Calculated properties

* Al1 Cr1 Li2 O4 [R-3m]: r²SCAN+U calculated minimum direct band gap 3.64 eV
* Cu2 Ni1 Zn1 [I-4m2]: r²SCAN ΔHf -0.10 eV atom⁻¹
* NiCoFe2Se8 [P-1]: r²SCAN+rVV10 net magnetization 0.25 μB per atom
* K2NiF4-type Rb2MnF4: r²SCAN theoretical density 4.05 g/cm3, formation energy with respect to competing phases -4 meV/atom, cohesive energy 4.15 eV atom⁻¹ [lab value: density 3.987 g/cm³ (K2NiF4 type, X-ray density)]
* In1 O6 Pb2 Ta1 [R3]: r²SCANh calculated minimum direct band gap 4.04 eV, calculated band gap with SOC 3.77 eV, theoretical density 9.71 g/cm3, formation energy with respect to competing phases 35 meV/atom
* τ-Hf2Ni21B6: r²SCAN volume per atom 9.9 Å³/atom
* Ag1 Rb2 Se4 Ta1 [C2]: r²SCAN ΔHf -1.09 eV atom⁻¹
* O3 W1 [P31c]: HSE06 calculated VBM–CBM gap 3.77 eV [lab value: O3 W1 (monoclinic, P21/c): band gap 2.79 eV (powder, sheet-like crystals with predominant {002} facets)]